| Crystal | Symmetry | System | Theory | Remark | Result | lab value |
|---|---|---|---|---|---|---|
| B4PN3 | P-43m | neutral P vacancy, 64-atom cell, from the pure elements | DFT-PBE | - | formation energy 3.4 eV | - |
| CdHgTe2 | P3m1 | (11-20) surface, 11.5 Å film | DFT-r2SCAN | - | electron affinity (EA) 4.1 eV | - |
| ZnSiN<sub>2</sub>(11-20) surface | R3m, rhombohedral | 6.1 Å thin film | DFT-PBE | - | mean distance to the closest neighbouring atom 1.759 angstrom; extent of the slab's atomic coordinates along the surface normal 5.324 angstrom; minimum nearest-neighbour distance 1.647 angstrom | - |
| InSc<sub>2</sub>Y<sub>2</sub>N<sub>5</sub> | I4/mmm, tetragonal | C substituting for N (CN) (next to 1 In, 4 Sc and 1 Y), 4% C doping | DFT-PBEsol | - | a-axis lattice constant 3.331 angstrom; c 23.19 angstrom; mean distance between the dopant and its 6 nearest neighbours 2.339 angstrom; ΔV<sub>atom</sub>/V<sub>atom</sub> 0.375 % | - |
| 4H-Ge(10-10) surface | - | slab thickness 6.9 Å, H-passivated | DFT-r2SCAN | - | surface formation energy with respect to the bulk and H<sub>2</sub> molecules 0.303 J/m2 | - |
| ZnCl2 | I-42d | - | PET-OMat-S (machine-learned potential) | - | E<sub>f</sub> -1.3 eV/atom | formation enthalpy -415.3 kJ/mol (α, 298 K) |
| GaN | - | (110) film, about 11 Å thick, with In for the outermost Ga | MS2 | - | calculated minimum direct band gap 0.349 eV | - |
| ordered InSe<sub>0.5</sub>S<sub>0.5</sub> | P-3m1, trigonal | ultrathin sheet, 1-layer | PBE+D3 | doubtful | ionisation energy 6.1 eV | - |
| WTa<sub>2</sub>Si<sub>6</sub> | C222, orthorhombic | - | PET-OMAD-S (machine-learned potential) | - | volume per atom 14 A^3/atom | - |
| beta-Ge<sub>3</sub>N<sub>4</sub>(0001) surface | - | 7.7 Å thin film | PET-OMat-S (machine-learned potential) | - | specific surface energy 2.0 J/m2 | - |
| ordered SiSe<sub>0.5</sub>S<sub>1.5</sub> | C2, monoclinic | - | DFT-PBE | - | hole eff. mass (directional harmonic avg.) 1.345 m0; shear modulus (VRH average) 17.61 GPa; isotropic Young's modulus in the Voigt–Reuss–Hill (VRH) scheme 42.18 GPa; maximum phonon frequency at Γ (simulation cell) 518.4 cm-1; formation energy referenced to the I-42d phases of SiS<sub>2</sub> and SiSe<sub>2</sub> 4.972 meV atom⁻¹; Poisson's ratio (Voigt–Reuss–Hill average) 0.197 | - |
| Mg<sub>2</sub>Li | P6<sub>3</sub>/mmc, hexagonal | - | r2SCAN+D3(BJ) | doubtful | electronic DOS in a window of about ±0.2 eV centered on the Fermi energy 0.362 states/eV per atom | - |